diamond cubic Si, Ag on a lattice site neighboring the H interstitial, charge -1, spin 1/2, about Cs symmetry, nucleus: Si with 3 Si at 2.32 to 2.36 Å and 1 Ag at 2.46 Å, with the most spin, mean of 2 alike
functional: DFT-HSE06
remark: not fully relaxed
N↑ − N↓ in the atom's Voronoi cell: 0.211 electrons
s-orbital spin population in the atom's PAW sphere: 0.017 electrons
atomic p spin population ρ_p (PAW sphere): 0.081 electrons

m-HfO2, substitutional Ti impurity at the Hf site neighboring a vacant O site, charge -1, spin 1/2, on the O site with 3 Hf at a mean 2.08 Å, about C1 symmetry, nucleus: Hf with 7 O at 2.05 to 2.24 Å, 3.55 Å from the atom with the most spin
functional: DFT-HSE06
N↑ − N↓ in the atom's Voronoi cell: 0.002 electrons
N_d↑ − N_d↓ in the atom's PAW sphere: 0.002 electrons